{"formula": "BiF2I2Na", "sg": "#99", "xc": "GGA-PBE", "average volume per atom [Å³/atom]": 27}
{"formula": "C2Ge2Si3Sn", "sg": "#35", "xc": "GFN1-xTB (tight binding)", "average volume per atom [Å³/atom]": 16}